Compound  Case  Method  Remark  Adsorption energy (negative if bound) [eV]
BH3 on α-cristobalite SiO2(101) with 4.9 single silanols per nm²  molecular adsorption, coverage 0.61 nm⁻²  r²SCAN+rVV10  this method missed its lab check; counts from the monomer, though the vapour can be largely dimers  -0.93